Computed values

Ga₆PAs₂Sb₃ [Pm, no. 6], neutral Ga vacancy defect (site 5 of 6), 24-site supercell by DFT (PBEsol) → mean outward shift of the defect site's first shell of neighbours -0.352 Å, largest shift of a host atom 0.401 Å